Computed values

Y3Ni2AuIn3 (space group P-62m) by r2SCAN => interband contribution to ε2 at 3 eV 12, interband contribution to ε2 at 5 eV 6.2
NiRh₂Sn₄ (space group C2/m) by r2SCAN => interband contribution to ε2 at 0.5 eV 47, interband contribution to ε2 at 0.75 eV 45, interband contribution to ε2 at 1 eV 39, interband contribution to ε2 at 1.25 eV 37, interband contribution to ε2 at 1.5 eV 25, interband contribution to ε2 at 2 eV 19
Mo2RuPd (space group I4/mmm) by r2SCAN => interband contribution to ε2 at 0.5 eV 32, interband contribution to ε2 at 0.75 eV 42, interband contribution to ε2 at 1 eV 49, interband contribution to ε2 at 1.25 eV 50, interband contribution to ε2 at 1.5 eV 45, interband contribution to ε2 at 2 eV 44
LaY₂Al₆ (space group P6/mmm) by r2SCAN => interband contribution to ε2 at 0.5 eV 17, interband contribution to ε2 at 0.75 eV 27, interband contribution to ε2 at 1 eV 28, interband contribution to ε2 at 1.25 eV 25, interband contribution to ε2 at 1.5 eV 22, interband contribution to ε2 at 2 eV 25
LaIrGa2Al4 (space group P4/mmm) by r2SCAN => interband contribution to ε2 at 3 eV 14, interband contribution to ε2 at 5 eV 9.4
Pd₅PtAu₆ (space group Immm) by r2SCAN => interband contribution to ε2 at 0.5 eV 37, interband contribution to ε2 at 0.75 eV 31, interband contribution to ε2 at 1 eV 28, interband contribution to ε2 at 1.25 eV 24, interband contribution to ε2 at 1.5 eV 21, interband contribution to ε2 at 2 eV 15
BaIrPdGa2 (space group P4/nmm) by r2SCAN => interband contribution to ε2 at 0.5 eV 56, interband contribution to ε2 at 0.75 eV 38, interband contribution to ε2 at 1 eV 30, interband contribution to ε2 at 1.25 eV 26, interband contribution to ε2 at 1.5 eV 25, interband contribution to ε2 at 2 eV 17
Ba₂Pd₃AgIn₄ (space group P4̄m2) by r2SCAN => interband contribution to ε2 at 3 eV 6.1, interband contribution to ε2 at 5 eV 4.6
ordered Zr₀.₅Ti₀.₅N (space group I4₁/amd) by r2SCAN => interband contribution to ε2 at 0.5 eV 13, interband contribution to ε2 at 0.75 eV 3.9, interband contribution to ε2 at 1 eV 2.0, interband contribution to ε2 at 1.25 eV 1.7, interband contribution to ε2 at 1.5 eV 1.4, interband contribution to ε2 at 2 eV 1.5
Sc₃AgAl₃Si₂ (space group P6̄2m) by r2SCAN => interband contribution to ε2 at 0.5 eV 44, interband contribution to ε2 at 0.75 eV 29, interband contribution to ε2 at 1 eV 33, interband contribution to ε2 at 1.25 eV 26, interband contribution to ε2 at 1.5 eV 25, interband contribution to ε2 at 2 eV 22
Sc₂TiRh₅B₂ (space group P4/mbm) by r2SCAN => interband contribution to ε2 at 0.5 eV 50, interband contribution to ε2 at 0.75 eV 50, interband contribution to ε2 at 1 eV 30, interband contribution to ε2 at 1.25 eV 21, interband contribution to ε2 at 1.5 eV 18, interband contribution to ε2 at 2 eV 17
La₄CSe₂S (space group P2/m) by r2SCAN+rVV10 => interband contribution to ε2 at 3 eV 3.2, interband contribution to ε2 at 5 eV 6.8
Mg3Cu4Ge4 (space group Immm) by r2SCAN => interband contribution to ε2 at 3 eV 18, interband contribution to ε2 at 5 eV 7.0
BaInGeF (space group P4/nmm) by r2SCAN+rVV10 => interband contribution to ε2 at 0.5 eV 1.1, interband contribution to ε2 at 0.75 eV 0.61, interband contribution to ε2 at 1 eV 0.50, interband contribution to ε2 at 1.25 eV 0.23, interband contribution to ε2 at 1.5 eV 0.52, interband contribution to ε2 at 2 eV 15
CuAu₄Si (space group P4/mmm) by r2SCAN => interband contribution to ε2 at 3 eV 7.0, interband contribution to ε2 at 5 eV 4.7
Y3Ir4Sn4 (space group Immm) by r2SCAN => interband contribution to ε2 at 3 eV 11, interband contribution to ε2 at 5 eV 9.3
BaMg₉Ag₃ (space group C2/m) by r2SCAN => interband contribution to ε2 at 0.5 eV 133, interband contribution to ε2 at 0.75 eV 68, interband contribution to ε2 at 1 eV 41, interband contribution to ε2 at 1.25 eV 28, interband contribution to ε2 at 1.5 eV 21, interband contribution to ε2 at 2 eV 15
Sn2SeS (space group R-3m) by r2SCAN+rVV10 => interband contribution to ε2 at 3 eV 20, interband contribution to ε2 at 5 eV 5.1
TiVS4 (space group C2/m) by r2SCAN+rVV10 => interband contribution to ε2 at 3 eV 6.0, interband contribution to ε2 at 5 eV 9.9
MgPd₂ZnAl₂ (space group P3̄m1) by r2SCAN => interband contribution to ε2 at 3 eV 10, interband contribution to ε2 at 5 eV 5.3
Sr3Ni2Sb4 (space group C2/m) by r2SCAN+rVV10 => interband contribution to ε2 at 0.5 eV 15, interband contribution to ε2 at 0.75 eV 13, interband contribution to ε2 at 1 eV 19, interband contribution to ε2 at 1.25 eV 23, interband contribution to ε2 at 1.5 eV 24, interband contribution to ε2 at 2 eV 14
Y₅Al₂Bi (space group I4/mcm) by r2SCAN => interband contribution to ε2 at 0.5 eV 44, interband contribution to ε2 at 0.75 eV 27, interband contribution to ε2 at 1 eV 31, interband contribution to ε2 at 1.25 eV 30, interband contribution to ε2 at 1.5 eV 25, interband contribution to ε2 at 2 eV 13
La2Ru2Ga2C (space group C2/m) by r2SCAN => interband contribution to ε2 at 3 eV 15, interband contribution to ε2 at 5 eV 8.7
Y3Ni3Zn8 (space group Immm) by r2SCAN => interband contribution to ε2 at 3 eV 9.4, interband contribution to ε2 at 5 eV 6.2